Simulation summary

O dangling bond (backed by two Hf) near the interface of amorphous HfO2 on monolayer WSe2, 1.2 Å into the amorphous HfO2 from interface 2, total charge 0, reaction: O-H + H′2 → O-H′ + HH′ / RPBE (remark: one path at one site in one model; an end point may not be fully relaxed; not checked against measurements) / energy of the initial state with respect to a lone neutral passivated site and a free H2 molecule: 0.70 eV / final-state energy minus the summed energies of the separate neutral passivated site and gas-phase H2 molecule: 0.70 eV